The rearranged defect that replaces one Al with N in PtAl in P2₁3, #198 was studied in r2SCAN meta-GGA, where its distance from the N defect atom to the nearest Pt site of the perfect lattice equals 1.01 Å.